1. GaP with 1×10¹⁴ cm⁻³ Mg at +0.6% strain: effective-mass theory with HSE06 parameters rms radius r_rms 2.55 nm
2. monoclinic Be2HgF6 in C2/c: r2SCAN+rVV10 (remark: or more) hole effective mass in the heaviest direction 50 m_0
3. orthorhombic Al2La2BaSi2 in Imm2: DFT (r2SCAN) ρ_calc 4.53 g/cm3, cohesive energy (E_coh) 4.37 eV/atom, DOS at EF 0.521 per eV per atom
4. tetragonal NbScO4 in I4_1/a: DFT (r2SCAN) average volume per atom 11.9 A^3/atom
5. Si: silicon with 1 P and 2 Sb added, and 4 Si removed, in charge state +2, structure ee7ad8: DFT (r2SCAN) energy relative to the starting structure -0.42 eV
6. monoclinic Cd3HgLi8Cl16(001) in Pm: HSE06, with the vacuum from r2SCAN+rVV10 IP (HSE06) 8.95 eV, EA (HSE06) 5.20 eV
7. YFe2B2 in I4/mmm, (001) surface: RPBE (remark: on (001), with the saddle 0.11 eV below the gas) Ea(CO(g) dissociative adsorption, RPBE) 0.00 eV
8. tetragonal Fe2MgGe2 in I4/mmm: DFT (r2SCAN) largest atomic magnetic moment 2.44 μ_B, μ0M 0.68 T, magnitude of the spin polarisation of the Fermi-level density of states 6 %, ferromagnetic stabilization energy relative to the lowest competing magnetic order 34 meV per magnetic atom